Calculated properties

PrMn2Si2 (I4/mmm) was studied in r²SCAN, where its ρ equals 5.65 g/cc, its energy relative to competing phases equals -82 meV atom⁻¹ and its DOS(E_F) equals 0.61 per eV per atom. In experiments on it, the density is 5.94 g/cm³ (ThCr2Si2 type, powder, 293 K, from lattice constants, neutron diffraction). Within r²SCAN, Cs3Mo2F9 (R3m) is found to have a ρ of 4.66 g/cc and a cohesive energy (E_coh) of 4.38 eV atom⁻¹. Within r2SCAN+U, Ni3MnCl8 (P2/m) is found to have a ρ of 3.25 g/cc and an energy relative to competing phases of 8 meV atom⁻¹. Within PBE, TaNb2Sn (P42/mmc) is found to have a ρ of 10.71 g/cc, a cohesive energy (E_coh) of 6.45 eV atom⁻¹ and a DOS(E_F) of 1.22 per eV per atom. BiReO4(TeO3) (Pmn21) was studied in r²SCAN, where its ρ equals 5.96 g/cc and its cohesive energy (E_coh) equals 4.63 eV atom⁻¹. Within r2SCAN+U, ordered K2.75Li0.25MnO4 (I-42m) is found to have a ρ of 2.84 g/cc and an energy relative to competing phases of 7 meV atom⁻¹. Within r²SCAN, SrNd2O4 (Pnma) is found to have a ρ of 6.56 g/cc and an energy relative to competing phases of 25 meV atom⁻¹. Within PBE, TmNi3Be2 (P6/mmm) is found to have a ρ of 8.26 g/cc and a DOS(E_F) of 0.45 per eV per atom. Heusler ScCu2Al was studied in r²SCAN, where its ρ equals 5.66 g/cc, its energy relative to competing phases equals -34 meV atom⁻¹, its cohesive energy (E_coh) equals 4.29 eV atom⁻¹ and its DOS(E_F) equals 0.37 per eV per atom. WNi2Os (Pmmn) was studied in r²SCAN, where its ρ equals 16.16 g/cc, its energy relative to competing phases equals 45 meV atom⁻¹, its cohesive energy (E_coh) equals 6.36 eV atom⁻¹ and its DOS(E_F) equals 0.78 per eV per atom. LiMnFeF6 (R3) was studied in r2SCAN+U, where its ρ equals 3.55 g/cc and its energy relative to competing phases equals 27 meV atom⁻¹. Ir2SbAsTe2 (Pc) was studied in r²SCAN, where its ρ equals 10.93 g/cc and its cohesive energy (E_coh) equals 4.50 eV atom⁻¹.